DFT results

r2SCAN+U run on Mo₈CrO₂₇ in Ama2, #40 finished: bulk modulus K = 41 GPa
r2SCAN+rVV10 run on BiLiSe₂ in I4₁/amd, #141, (112) surface finished: surface energy σ = 0.45 J m⁻²
DD-r2SCANH with spin-orbit coupling run on WTl₄O₅ in I4, #79 finished: calculated band-gap energy = 2.75 eV
r²SCAN run on Ta₃CaON₅ in Ama2, #40, (100) surface finished: ionization potential (IP) = 4.82 eV
AMSET without the carriers' screening of phonons (r2SCAN's bands fitted to HSE06's, with spin-orbit coupling) run on Sn₃NaCs₂Sb₃ in P3m1, #156, temperature: 600, bands: hse06, carriers: electrons, doping: 19 finished: thermoelectric power from AMSET for 10¹⁹ electrons/cm³ at 600 K = -401 μV/K, maximum n-type power factor at 600 K (AMSET) = 35.4 μW/(cm K²), (S²σ)_max along the best-performing axis (n-type, T = 600 K, AMSET) = 49.3 μW/(cm K²), ratio of the maximum n-type power factor along the best axis to the worst-axis power factor at the same carrier concentration (AMSET, 600 K) = 6.3, ZT at optimal n-type doping (T = 600 K, assumed κL) = 1.20
r²SCAN run on TaO₅P in Cc, #9 finished: dh = 15.3 pC/N, largest shear component of the piezoelectric tensor dij = 66.2 pC/N, max. thickness-shear k² = 31.0 %
r²SCAN run on Ru₂ZrY₄N in C2/c, #15, (10-1) surface finished: work function Φ = 2.78 eV
HSE run on WPb₃O₆ in R3, #146 finished: calculated smallest direct gap = 3.55 eV, calculated band gap with SOC = 2.99 eV, density ρ = 9.02 g/cc, formation energy with respect to competing phases = 76 meV/atom
HSE run on Al₄FeN₅ in I-4, #82 finished: calculated band-gap energy = 3.32 eV
Boltzmann transport at a constant relaxation time (r2SCAN's bands fitted to HSE06's, with spin-orbit coupling) run on realgar (As₄S₄), temperature: 600, bands: hse06, doping: 21 finished: CRTA Seebeck coefficient α at a p-type doping level of 10²¹ cm⁻³ and 600 K = 65 μV/K, conductivity effective mass m*c at 600 K for a hole concentration of 10²¹ cm⁻³ = 2.51 m_e, Nv*K* at 600 K for a hole density of 10²¹ cm⁻³ = 0.3, peak thermoelectric power factor (PF) for holes at 600 K with a constant relaxation time of 10 fs = 10.5 μW/(cm K²), peak thermoelectric power factor (PF) for holes along the most favourable axis at 600 K with a constant relaxation time of 10 fs = 12.5 μW/(cm K²), p-type power factor anisotropy at 600 K (best-axis peak over worst-axis value at the same doping) = 1.6
r2SCAN+rVV10 run on HfLu₃Te₄ in Pm-3m, #221 finished: width of the hyperbolic energy window = 0.00 eV, metric chroma (C*) = 34, perceptual lightness L* = 75, colour coordinate a* = 0.00, b* value = 34, minimum plasma energy over polarizations = 3.90 eV
r2SCAN, for the best-conducting or the mean polarisation run on Ga₄CuMg₂ in P4/mmm, #123 finished: energy of the first plasmon for the polarisation of highest conductivity or averaged over polarisations = 13.76 eV
HSE run on Fe2Ga2AlN5 in I-4m2 finished: calculated band-gap energy = 2.29 eV
HSE run on CuAgB₂S₄ in I-4, #82 finished: calculated band-gap energy = 2.90 eV
r2SCAN+U+rVV10 run on Fe₂Sb₄O₉C₄F₂₄ in C2, #5 finished: magnetic moment = 0.00 μ_B/atom
r2SCAN's bands fitted to HSE06's (with spin-orbit coupling) run on pyrite-type PtP₂ in Pa-3, #205, temperature: 600, bands: hse06, carriers: electrons, doping: 21 finished: bandgap of the input band structure (HSE06 with SOC) = 1.69 eV
r²SCAN run on NbNaTe₂ in P6₃/mmc, #194, (10-12) surface finished: surface energy σ = 0.45 J m⁻²
r²SCAN run on RuSi₃ in P6₃/mmc, #194 finished: density ρ = 5.40 g/cc, formation energy with respect to competing phases = 493 meV/atom, cohesive energy Ec = 5.01 eV/atom, total density of states (TDOS) at EF = 0.35 per eV per atom
r²SCAN run on Al₄Ca₃SrSi₄ in P-6m2, #187 finished: bulk modulus K = 59 GPa
r2SCAN, for the best-conducting or the mean polarisation run on Al₃Mg₂Si₅ in Pm, #6 (remark: above a zero of ε1 at 1.22 eV that is too damped to count) finished: energy of the first plasmon for the polarisation of highest conductivity or averaged over polarisations = 15.81 eV
r2SCAN+rVV10 run on AlMnSi in Fdd2, #43 finished: max. atomic moment = 1.63 μB, magnetization = 0.00 T, ferromagnetic stabilization energy relative to the lowest competing magnetic order = -252 meV per magnetic atom
r2SCANh run on ZnCu₂SiTe₂S₂ in C2, #5 finished: low-frequency dielectric constant = 10.1
GGA-PBEsol run on CrTaGe in P-62m, #189, (11-21) surface, spin-unpolarized finished: surface energy σ = 2.37 J m⁻²
r²SCAN run on NbSiO₄ in I4₁/amd, #141 finished: density ρ = 4.80 g/cc, formation energy with respect to competing phases = 101 meV/atom, cohesive energy Ec = 6.55 eV/atom
r²SCAN run on BeAl2Ta2O9 in R-3c finished: shear modulus μ = 153 GPa, E-modulus = 383 GPa
r2SCAN+U run on AlCuKO₃ in Pmma, #51 finished: ΔEf = -2.11 eV/atom
a fit to the RPA's screening (on r2SCAN's bands) run on CuMg2AlS4 in Pmn21 finished: screening parameter = 1.23 Å⁻¹
Boltzmann equation in PET-MAD, on a structure that the potential relaxed and DFT didn't run on Al₃ZnAs₃Se in R3m, #160, temperature: 300 finished: relative weight of the Wigner coherence term in κ_lat at 300 K (BTE with an ML interatomic potential) = 0.82 %, fraction of the scattering of heat-carrying phonons arising from four-phonon (4ph) processes at 300 K in a Boltzmann transport calculation with a machine learning interatomic potential (MLIP) = 9.0 %, phonon mean free path at 50% cumulative lattice thermal conductivity at 300 K (BTE, machine-learning potential) = 196.6 nm, κL along a at 300 K (MLIP, BTE) = 20.12 W m-1 K-1, b-axis lattice thermal conductivity at 300 K (machine-learned interatomic potential, phonon BTE) = 20.12 W m-1 K-1, phonon thermal conductivity along the c axis at 300 K from the BTE with an ML potential = 17.72 W m-1 K-1
Boltzmann equation in r2SCAN+rVV10 run on Zn₃SiAs₂Se₂ in P-4m2, #115, temperature: 300 finished: mean phonon thermal conductivity κph at 300 K calculated using r2SCAN with van der Waals corrections = 16.1 W m-1 K-1, lowest principal lattice thermal conductivity at 300 K from the phonon Boltzmann equation with r2SCAN force constants = 12.45 W m-1 K-1, lattice thermal conductivity anisotropy ratio κ_max/κ_min at 300 K (BTE, r2SCAN) = 1.44, r2SCAN Boltzmann-equation mean phonon linewidth relative to frequency at 300 K = 0.85 %, relative coherence contribution to the lattice thermal conductivity at 300 K (BTE, r2SCAN) = 0.70 %
r²SCAN run on Sn₂GaTa₅ in I4/mcm, #140 finished: width of the hyperbolic energy window = 0.00 eV, metric chroma (C*) = 3, perceptual lightness L* = 76, colour coordinate a* = 2, b* value = 2, minimum plasma energy over polarizations = 2.59 eV
r²SCAN run on Ta₄SrO₈ in Pmm2, #25 finished: ΔEf = -2.93 eV/atom
HSE06 with independent particles, at long wavelengths run on NbMn₃O₈ in P1, #1, wavelength: 193 finished: n(0) (HSE06, IPA) = 2.48, HSE06 independent-particle birefringence in the long-wavelength limit = 0.194